DFT (PBEsol) predicts that neutral interstitial Ga (Ga$_{i}$) in rhombohedral Ba$_{2}$Pt$_{6}$GaAs (R-3m) (cell size N$_{atoms}$ = 30) has an electronic density of states near the Fermi level (within about 0.4 eV) of 0.398 states/eV per atom. HSE06 hybrid DFT predicts that the (100) surface of Ir3Pt (I4/mmm) (7.7 Å film) has a theoretical energy band gap of 0.00 eV. DFT (PBEsol) predicts that monoclinic Rb$_{4}$AuBr$_{2}$Cl (P2/m) has a Voigt–Reuss–Hill shear modulus of 6.74 GPa, a Young's modulus E in the Hill approximation of 17.38 GPa, a Poisson's ratio (Voigt–Reuss–Hill average) of 0.288, a longitudinal wave speed c$_{L}$ in a polycrystal of 2.409 km s⁻¹, a polycrystalline shear wave velocity of 1.313 km s⁻¹ and an elastic Debye temperature θ$_{D}$ of 128.6 K. HSE06 hybrid DFT predicts that monoclinic MnCo$_{4}$In$_{3}$ (C2/m) has a net spin moment of 1.29 μB/atom. DFT (PBEsol) predicts that a neutral Te vacancy (site 6 of 6) in HgZnTe2 (P1) (24-atom cell, from the pure elements) has a formation energy of 1.38 eV. DFT (PBEsol) gives a neutral vacancy on the Ge sublattice (V$_{Ge}$) in cubic Cs$_{2}$GeBr$_{6}$ (Fm-3m) (36-atom host supercell, chemical potentials taken from the elemental phases) a formation energy of 4.75 eV. r2SCAN+SOC gives tetragonal TiTa$_{2}$NbC$_{4}$ (P4/mmm) (remark: doubtful: it includes the strain energy of another functional's geometry) an E$_{f}$ of -0.84 eV/atom. BEEF-vdW gives cubic Hf$_{2}$RuRh(110) (Fm-3m) (6.8 Å thick) a work function Φ of 4.36 eV.